First-principles data

formula	system	method	density of states within about 0.4 eV of the Fermi energy [states/eV per atom]
MoS$_2$TaTe$_2$	Ta-site W (WTa) in a sheet, 1 in 6	TM	0.555